DFT results

At the r2SCAN level, Al4SrS7 (Pmn2_1) (remark: signs depend on the cell's orientation) shows a second-harmonic coefficient (d33) of -5.12 pm/V, a second-harmonic coefficient (d31) of 1.87 pm/V and a second-harmonic coefficient (d32) of 1.78 pm/V.
At the r2SCAN level, In2ZnTe2S2 (P1) (remark: signs depend on the cell's orientation) shows a second-harmonic coefficient (d11) of -4.68 pm/V, a second-harmonic coefficient (d22) of -4.08 pm/V, a second-harmonic coefficient (d31) of -3.23 pm/V and a second-harmonic coefficient (d13) of -2.05 pm/V.
According to r2SCAN, NbMgYBaO6 (P1) (remark: signs depend on the cell's orientation) has a second-harmonic coefficient (d33) of 0.77 pm/V, a second-harmonic coefficient (d32) of 0.62 pm/V, a second-harmonic coefficient (d16) of -0.21 pm/V and a second-harmonic coefficient (d14) of -0.10 pm/V.
According to r2SCAN, wurtsalt ZrZnN2 (remark: signs depend on the cell's orientation) has a second-harmonic coefficient (d22) of -11.2 pm/V, a second-harmonic coefficient (d33) of 9.32 pm/V and a second-harmonic coefficient (d31) of 5.70 pm/V.
At the r2SCAN level, SiSe2 (I-42d) (remark: signs depend on the cell's orientation) shows a second-harmonic coefficient (d14) of 23.6 pm/V.
At the r2SCAN level, Sn2P2S6 (Pc) (remark: signs depend on the cell's orientation) shows a second-harmonic coefficient (d33) of -18.1 pm/V, a second-harmonic coefficient (d11) of 7.29 pm/V, a second-harmonic coefficient (d12) of 7.06 pm/V, a second-harmonic coefficient (d31) of -6.95 pm/V, a second-harmonic coefficient (d32) of -5.32 pm/V and a second-harmonic coefficient (d13) of 4.05 pm/V.
According to r2SCAN, SiO2 (C222) (remark: signs depend on the cell's orientation) has a second-harmonic coefficient (d14) of -0.03 pm/V.
At the r2SCAN level, Sn3GeO5 (P2_1) (remark: signs depend on the cell's orientation) shows a second-harmonic coefficient (d14) of 2.57 pm/V, a second-harmonic coefficient (d22) of -1.17 pm/V, a second-harmonic coefficient (d16) of 0.80 pm/V and a second-harmonic coefficient (d23) of -0.22 pm/V.
According to r2SCAN, AlInZnSe4 (I-4) (remark: signs depend on the cell's orientation) has a second-harmonic coefficient (d14) of -25.0 pm/V and a second-harmonic coefficient (d31) of 2.56 pm/V.
At the r2SCAN level, CdC7H2O6·3H2O (P1) (remark: signs depend on the cell's orientation) shows a second-harmonic coefficient (d33) of 3.14 pm/V, a second-harmonic coefficient (d22) of -1.13 pm/V, a second-harmonic coefficient (d13) of 0.79 pm/V, a second-harmonic coefficient (d23) of -0.43 pm/V, a second-harmonic coefficient (d11) of 0.36 pm/V and a second-harmonic coefficient (d32) of -0.28 pm/V.
According to r2SCAN, Zn3InAlO6 (R3m) (remark: signs depend on the cell's orientation) has a second-harmonic coefficient (d33) of -2.51 pm/V, a second-harmonic coefficient (d31) of -0.15 pm/V and a second-harmonic coefficient (d22) of -0.06 pm/V.
According to r2SCAN, Ag2BaSiS4 (I222) (remark: signs depend on the cell's orientation) has a second-harmonic coefficient (d14) of -6.05 pm/V.
At the r2SCAN level, MgInGaSe4 (I-4) (remark: signs depend on the cell's orientation) shows a second-harmonic coefficient (d14) of -24.3 pm/V and a second-harmonic coefficient (d31) of -0.15 pm/V.
According to r2SCAN, BaAs2F12 (P1) (remark: signs depend on the cell's orientation) has a second-harmonic coefficient (d22) of 0.40 pm/V, a second-harmonic coefficient (d16) of -0.27 pm/V, a second-harmonic coefficient (d14) of -0.15 pm/V, a second-harmonic coefficient (d23) of -0.02 pm/V, a second-harmonic coefficient (d33) of 0.02 pm/V and a second-harmonic coefficient (d32) of 0.01 pm/V.
According to r2SCAN, low-temperature argyrodite Li6AsS5I (remark: signs depend on the cell's orientation) has a second-harmonic coefficient (d12) of -1.33 pm/V, a second-harmonic coefficient (d11) of -1.13 pm/V, a second-harmonic coefficient (d33) of -0.90 pm/V, a second-harmonic coefficient (d13) of 0.89 pm/V, a second-harmonic coefficient (d31) of 0.74 pm/V and a second-harmonic coefficient (d32) of 0.14 pm/V.
According to r2SCAN, Ta2Bi2SrO9 (Cmc2_1) (remark: signs depend on the cell's orientation) has a second-harmonic coefficient (d33) of -3.44 pm/V, a second-harmonic coefficient (d32) of 2.20 pm/V and a second-harmonic coefficient (d31) of 0.10 pm/V.
According to r2SCAN, CHKN2 (P2_12_12_1) (remark: signs depend on the cell's orientation) has a second-harmonic coefficient (d14) of 0.21 pm/V.
According to r2SCAN, Ag2Ga2Se3S (C2) (remark: signs depend on the cell's orientation) has a second-harmonic coefficient (d16) of -27.6 pm/V, a second-harmonic coefficient (d14) of 22.7 pm/V, a second-harmonic coefficient (d23) of 21.9 pm/V and a second-harmonic coefficient (d22) of -5.53 pm/V.
According to r2SCAN, ZnHgS2 (Pna2_1) (remark: signs depend on the cell's orientation) has a second-harmonic coefficient (d33) of -37.8 pm/V, a second-harmonic coefficient (d32) of 20.8 pm/V and a second-harmonic coefficient (d31) of 14.1 pm/V.
At the r2SCAN level, Ag2SiTe2Se (Cmc2_1) (remark: signs depend on the cell's orientation) shows a second-harmonic coefficient (d31) of -135 pm/V, a second-harmonic coefficient (d33) of 94.5 pm/V and a second-harmonic coefficient (d32) of -89.9 pm/V.
According to r2SCAN, Cd3Te2Se (Cc) (remark: signs depend on the cell's orientation) has a second-harmonic coefficient (d33) of -66.3 pm/V, a second-harmonic coefficient (d12) of -46.6 pm/V, a second-harmonic coefficient (d11) of 46.2 pm/V, a second-harmonic coefficient (d32) of 33.0 pm/V, a second-harmonic coefficient (d31) of 32.4 pm/V and a second-harmonic coefficient (d13) of -0.23 pm/V.
At the r2SCAN level, Sr5Zr3F22 (P21212) (remark: signs depend on the cell's orientation) shows a second-harmonic coefficient (d14) of 0.00 pm/V.
According to r2SCAN, BaGeB2S6 (P1) (remark: signs depend on the cell's orientation) has a second-harmonic coefficient (d12) of 5.05 pm/V, a second-harmonic coefficient (d14) of -3.25 pm/V, a second-harmonic coefficient (d32) of -1.34 pm/V and a second-harmonic coefficient (d33) of 0.60 pm/V.
At the r2SCAN level, WYN3 (Ama2) (remark: signs depend on the cell's orientation) shows a second-harmonic coefficient (d32) of 14.8 pm/V, a second-harmonic coefficient (d31) of 7.48 pm/V and a second-harmonic coefficient (d33) of 0.05 pm/V.
According to r2SCAN, LiC3O3N3H3Cl (R3m) (remark: signs depend on the cell's orientation) has a second-harmonic coefficient (d22) of 1.53 pm/V, a second-harmonic coefficient (d31) of 0.37 pm/V and a second-harmonic coefficient (d33) of 0.16 pm/V.
According to r2SCAN, Cu2CdSiS4 (Pmn21) (remark: signs depend on the cell's orientation) has a second-harmonic coefficient (d33) of 6.72 pm/V, a second-harmonic coefficient (d32) of 0.63 pm/V and a second-harmonic coefficient (d31) of -0.10 pm/V.
According to r2SCAN, CuBaAsS4 (I-4) (remark: signs depend on the cell's orientation) has a second-harmonic coefficient (d31) of -102 pm/V and a second-harmonic coefficient (d14) of -51.0 pm/V.
According to r2SCAN, HfZr3O8 (P1) (remark: signs depend on the cell's orientation) has a second-harmonic coefficient (d22) of 9.04 pm/V, a second-harmonic coefficient (d23) of -5.39 pm/V, a second-harmonic coefficient (d16) of -3.11 pm/V, a second-harmonic coefficient (d11) of 0.31 pm/V, a second-harmonic coefficient (d31) of -0.29 pm/V and a second-harmonic coefficient (d33) of 0.19 pm/V.
According to r2SCAN, Ge3PO4F3 (P1) (remark: signs depend on the cell's orientation) has a second-harmonic coefficient (d11) of -0.77 pm/V, a second-harmonic coefficient (d13) of -0.73 pm/V, a second-harmonic coefficient (d33) of 0.35 pm/V, a second-harmonic coefficient (d23) of -0.34 pm/V, a second-harmonic coefficient (d31) of -0.33 pm/V and a second-harmonic coefficient (d32) of -0.31 pm/V.
According to r2SCAN, HfAg2BaSe4 (I222) (remark: signs depend on the cell's orientation) has a second-harmonic coefficient (d14) of 16.1 pm/V.
According to r2SCAN, BiZn2SbO6 (R3) (remark: signs depend on the cell's orientation) has a second-harmonic coefficient (d33) of 9.37 pm/V, a second-harmonic coefficient (d31) of 1.21 pm/V, a second-harmonic coefficient (d11) of -0.13 pm/V and a second-harmonic coefficient (d22) of 0.12 pm/V.
At the r2SCAN level, Cd2MgO3 (Cc) (remark: signs depend on the cell's orientation) shows a second-harmonic coefficient (d33) of -29.0 pm/V, a second-harmonic coefficient (d12) of -15.5 pm/V, a second-harmonic coefficient (d11) of 14.0 pm/V, a second-harmonic coefficient (d31) of 9.90 pm/V, a second-harmonic coefficient (d32) of 9.59 pm/V and a second-harmonic coefficient (d13) of -1.44 pm/V.